{"compound": "AlAs (aluminium arsenide)", "system": "H at an interstitial site paired with an As vacancy defect, charge -1, Cs symmetry, atom: the defect's H, with 2 Al as neighbours", "method": "r2SCAN", "bond angle Al-H-Al [degrees]": 178}